Calculated properties

optB88-vdW predicts that TaHf₂S₄TeSe (Cm) has a density of states within about 0.4 eV of the Fermi level of 0.499 states/eV per atom and an energy of mixing from TaHf2S4Se2 and TaHf2S4Te2 in the Cm structure of 0.362 meV/atom.
DFT-PBEsol gives Dy substituting for Y in YPt2Ni3 (P6/mmm) (1 in 6) a density of states within about 0.4 eV of the Fermi level of 1.194 states/eV per atom, a spin polarisation near the Fermi level of -20.69 % and a largest spin moment on one atom of 4.808 μB.
OFR2 predicts that a neutral S vacancy (V_S) (next to 4 In) in MgSnIn₄S₈ (R3m) (28-atom cell) (remark: doubtful: the average over energy may be far from the value at the Fermi level itself, and can even change the other way) has a density of states within about 0.4 eV of the Fermi level of 0.166 states/eV per atom.
DFT-HSE06 gives a neutral Zn vacancy (V_Zn) (next to 8 Ni and 4 Zn) in Ni₆AuZn₅ (P2/m) (24-atom cell) a density of states within about 0.4 eV of the Fermi level of 0.301 states/eV per atom.
rev-vdW-DF2 gives Y₃Ag₂Al (P4/mmm) a density of states within about 0.4 eV of the Fermi level of 0.781 states/eV per atom.
DFT-r2SCAN gives a Ta atom occupying a Nb lattice site (Ta_Nb) in Nb₂Mn₃Ge (P6₃/mmc) (1 in 12) a density of states within about 0.4 eV of the Fermi level of 0.836 states/eV per atom, a spin polarisation near the Fermi level of 1.85 %, a net spin moment of the cell of 27.23 μB and a largest spin moment on one atom of 2.244 μB.
DFT-r2SCAN predicts that Y₅TeSe₅ (P1̄) has a density of states within about 0.4 eV of the Fermi level of 0.344 states/eV per atom.
BEEF-vdW gives Ru₄Pt₃ (I4/mmm) a density of states within about 0.4 eV of the Fermi level of 0.945 states/eV per atom.
DFT-HSE06 gives a neutral Cu-on-Au antisite (next to 2 Cu and 6 Sn) in Au2CuSn3 (P312) (36-atom cell) a density of states within about 0.4 eV of the Fermi level of 0.321 states/eV per atom.
TM predicts that Ba₂IrPtGe (P4/nmm) has a density of states within about 0.4 eV of the Fermi level of 0.431 states/eV per atom.
optB88-vdW predicts that N substituting for O (site 4 of 8) in HfTa2TiO8 (Cm) (1 in 24) has a density of states within about 0.4 eV of the Fermi level of 0.216 states/eV per atom.
DFT-PBEsol predicts that a Cr atom occupying a Fe lattice site (Cr_Fe) (site 3 of 5) in Fe₁₄AlSi (P4/mmm) (1 in 28) (remark: doubtful) has a density of states within about 0.4 eV of the Fermi level of 1.019 states/eV per atom, a spin polarisation near the Fermi level of 11.55 %, a net spin moment of the cell of 50.59 μB and a largest spin moment on one atom of 2.425 μB.
GAM gives NbMo₂Si₆ (C222) a density of states within about 0.4 eV of the Fermi level of 0.277 states/eV per atom.
r2SCAN+D3(BJ) gives a Sc atom occupying a Zr lattice site (Sc_Zr) in ZrTiSe₄ (P2/m) (1 in 4) a density of states within about 0.4 eV of the Fermi level of 0.195 states/eV per atom.
DFT (LDA) gives a neutral B vacancy (V_B) in Ti₂Ir₆B (Fm3̄m) (36-atom cell) a density of states within about 0.4 eV of the Fermi level of 0.366 states/eV per atom.
DFT-HSE06 predicts that a Pt atom occupying a Pd lattice site (Pt_Pd) (site 1 of 4) in Pd₁₃Al₉ (P3̄m1) (1 in 26) has a density of states within about 0.4 eV of the Fermi level of 0.235 states/eV per atom.